Calculated properties

Compound, Space group, Case, Functional, Remark, Result
bixbyite In2O3, Ia-3, "selenium replacing oxygen, net spin moment: 1 μB for charge +5, 0 μB for charge +4", HISS, it has rearranged away from the named sites; one charge is never the lowest (negative U); an unsure charge correction; the host also self-traps holes; such values missed their lab check, "vertical optical ionization energy, hole to the valence band, initial charge state +5 1.68 eV"
substitutional chlorine impurity (Cl_O) in amorphous In-Ga-Zn-O of composition In:Ga:Zn = 10:1:1, -, "4-fold O site, pre-defect In–O distances 2.15/2.15/2.21/2.21 Å", DD-PBE0, a learned potential made the glass; not checked against measurements; one site in one model, "Fermi level, counted upwards from the conduction band minimum, at which the ion takes two electrons and parts into a neutral O vacancy and a distant ion (charge +1) -0.37 eV"
O-deficient site (V_O) with added N close to the a-HfO2/a-In2O3 interface, -, "within non-crystalline HfO2, 5.4 Å from interface no. 1", r2SCAN meta-GGA, one site in one model; a nearby site is lower; a lower state of another sort isn't counted; a lower structure may be missing; the passivant doesn't stay bonded at the defect; includes a wider rearrangement of the stack; an unsure charge correction; not checked against measurements, "energy change on passivation, atoms exchanged with N2 molecules, Fermi level at midgap of amorphous In2O3 (negative if exothermic) 1.44 eV"
polar orthorhombic (Pca21) ZrO2 with Si on 3.12% of the cation sites and Ti on 3.12% of the cation sites, -, "zero stress, single Zr30SiTiO64 SQS, single domain, axis 1 ∥ long axis, axis 3 ∥ P (fluorite reference)", r²SCAN+rVV10, not checked against measurements; the polar phase is strongly distorted; functionals disagree widely, "d33 -5.0 pm/V; d33,f with in-plane substrate clamping, along c -5.95 pm/V"
"aqueous AlF2(H2O)-NHAl(OH)2(H2O) + HF reaction (Al–N cleavage, AlN cluster model)", -, "microsolvated by 3 extra waters, 1 mol/L etchant, metal binds the entering ligand first", LC-ωPBE-D3(BJ)/SMD//B3LYP-D4, "this method missed its lab check; the change with temperature is unreliable; the metal has fewer neighbors than in many solids, so may react far more easily than its film; the metal may hold too few waters; ωB97M-V's barriers on metals are below measured ones; forms with a further bridge, which can be much lower, were left out", log10 of the pseudo-first-order Eyring rate constant per bond in s⁻¹ at 80 °C and 1 mol/L etchant 5.8
extra Rh in BPSG doped at 3 B and 2 P per 14 Si, -, mean over the most stable site of each cell, r2SCAN meta-GGA, not checked against measurements; the glass is a bond-switching model; inside a band, transition level ε(+3/+2) measured from the VBM -0.95 eV
In-Ga-O in the amorphous phase (In:Ga at. ratio 1:2), -, "O atom (bonded to 3 Ga; to 1 In and 2 Ga without the defect; 3.43 Å from the defect) at an O vacancy (charge +2; the missing O was bonded to 3 Ga; nearest metals Ga at 2.0 Å, Ga at 2.1 Å, Ga at 2.2 Å, In at 3.2 Å and Ga at 3.7 Å)", r2SCAN meta-GGA, "not checked against measurements; a learned potential made the glass; includes a lasting rearrangement of the glass; without the cell's charged background, about 0.2 eV higher per unit of positive charge; with the core hole its sign may differ", "ΔEB(O 1s, initial state) with respect to the pristine-film O average 0.45 eV; initial-state ΔBE(O 1s) vs. the same atom without the defect 0.43 eV"
Ni(CH3CH(CH3)NC(CH3)NC(CH3)CH3)(iPr-amd) adsorbed on Al-terminated NiAl(100), -, "iPr-amd: N,N'-diisopropylacetamidinate", rev-vdW-DF2, -, longest Ni-N bond length in the adsorbate 2.09 angstrom